Ba3 Cd1 Nb2 O9 (P-3m1, trigonal) by r²SCAN -> formation energy -2.97 eV per atom
Co1 Te2 Y6 (Amm2, orthorhombic) by r²SCAN -> largest atomic moment 1.31 μB, magnetisation 0.00 T, size of the spin polarisation at Fermi level 0.0 %, lead of parallel spins over the best other order -16 meV per magnetic atom
Ca1 Mn3 O6 (R3, rhombohedral) by r²SCAN+U -> density 4.61 g/cm³, energy above competing phases 51 meV/atom
Ni5 Sb2 (C2/m, monoclinic) by r²SCAN -> magnetic moment 0.00 μB per atom